First-principles data

With r²SCAN, we obtain for a neutral H interstitial in cubic Rb2NaAlH6 (#225) (calculated in a cell of 40 atoms) a maximum host-atom displacement of 0.349 angstrom.

With GGA-PBEsol, we obtain for a neutral Gd interstitial in BaGdCl5 (C2/c) (28-atom cell) a maximum host-atom displacement of 1.466 angstrom.

With r²SCAN, we obtain for neutral interstitial H in hexagonal Mg3Y3CuGe2 (#189) (calculated in a cell of 27 atoms) a maximum host-atom displacement of 0.111 angstrom.

With r²SCAN, we obtain for a neutral Ba interstitial in tetragonal Ba2S (#129) (calculated in a cell of 24 atoms) a maximum host-atom displacement of 0.162 angstrom.